{"formula": "C₂SO₄F₄", "sg": "No. 14", "xc": "r²SCAN", "electronic dielectric permittivity εel (r2SCAN meta-GGA)": 2.06}
{"formula": "Li10Mg4O9", "sg": "P42/nmc", "xc": "r²SCAN", "electronic dielectric permittivity εel (r2SCAN meta-GGA)": 2.80}
{"formula": "Zn₂AlO₂N", "sg": "No. 36", "xc": "r²SCAN", "electronic dielectric permittivity εel (r2SCAN meta-GGA)": 4.13}
{"formula": "α-GeSe", "sg": "Pnma", "xc": "r²SCAN", "electronic dielectric permittivity εel (r2SCAN meta-GGA)": 12.68}
{"formula": "Na2AlRhO4", "sg": "C2/m", "xc": "r²SCAN", "electronic dielectric permittivity εel (r2SCAN meta-GGA)": 4.07}
{"formula": "wurtzite AlN", "sg": "P63mc", "xc": "r²SCAN", "electronic dielectric permittivity εel (r2SCAN meta-GGA)": 4.19, "measured": "electronic permittivity 4.6"}
{"formula": "baddeleyite-type NbON", "sg": "No. 14", "xc": "r²SCAN", "electronic dielectric permittivity εel (r2SCAN meta-GGA)": 9.40}
{"formula": "LiAsF₆", "sg": "No. 148", "xc": "r²SCAN", "electronic dielectric permittivity εel (r2SCAN meta-GGA)": 2.04}
{"formula": "ZnSbO3", "sg": "R3", "xc": "r²SCAN", "electronic dielectric permittivity εel (r2SCAN meta-GGA)": 5.29}
{"formula": "AgAsS", "sg": "Pnma", "xc": "r²SCAN", "electronic dielectric permittivity εel (r2SCAN meta-GGA)": 11.80}
{"formula": "SrGa2Te4", "sg": "Cccm", "xc": "r²SCAN", "electronic dielectric permittivity εel (r2SCAN meta-GGA)": 8.13}
{"formula": "MgZnTeSe", "sg": "No. 156", "xc": "r²SCAN", "electronic dielectric permittivity εel (r2SCAN meta-GGA)": 5.80}
{"formula": "Bi₂Sb₂Te₃Se₃", "sg": "No. 160", "xc": "r²SCAN", "electronic dielectric permittivity εel (r2SCAN meta-GGA)": 22.66}
{"formula": "Cu₂Al₂Se₃S", "sg": "No. 5", "xc": "r²SCAN", "electronic dielectric permittivity εel (r2SCAN meta-GGA)": 6.71}
{"formula": "Na3OBr", "sg": "Pm-3m", "xc": "r²SCAN", "electronic dielectric permittivity εel (r2SCAN meta-GGA)": 2.92}
{"formula": "BaBiO2Cl", "sg": "Cmcm", "xc": "r²SCAN", "electronic dielectric permittivity εel (r2SCAN meta-GGA)": 3.93}
{"formula": "La2ZnO4", "sg": "Cmce", "xc": "r²SCAN", "electronic dielectric permittivity εel (r2SCAN meta-GGA)": 4.70}
{"formula": "K₂Hg₃Ge₂Se₈", "sg": "No. 41", "xc": "r²SCAN", "electronic dielectric permittivity εel (r2SCAN meta-GGA)": 6.15}
{"formula": "Cd₂Ti₃O₈", "sg": "No. 12", "xc": "r²SCAN", "electronic dielectric permittivity εel (r2SCAN meta-GGA)": 5.06}
{"formula": "KF", "sg": "No. 225", "xc": "r²SCAN", "electronic dielectric permittivity εel (r2SCAN meta-GGA)": 1.95, "measured": "electronic permittivity 1.85 (square of refractive index)"}
{"formula": "Zn3BeTe4", "sg": "P-43m", "xc": "r²SCAN", "electronic dielectric permittivity εel (r2SCAN meta-GGA)": 7.58}
{"formula": "Sr₂SnO₄", "sg": "No. 138", "xc": "r²SCAN", "electronic dielectric permittivity εel (r2SCAN meta-GGA)": 3.63}
{"formula": "CaMg₂N₂", "sg": "No. 164", "xc": "r²SCAN", "electronic dielectric permittivity εel (r2SCAN meta-GGA)": 5.16}
{"formula": "HoCrO₄Cl", "sg": "No. 12", "xc": "r²SCAN", "electronic dielectric permittivity εel (r2SCAN meta-GGA)": 3.96}